Computed values

Compound  Case  Method  Remark  Segregation energy from its most stable site in bulk Rh (negative if bound) (most stable site) [eV]
Mo at the Σ9 (221)[1-10] symmetric tilt grain boundary in fcc Rh  GB solute coverage = 1.15 atoms nm⁻²  r2SCAN  this method missed its lab check  -0.17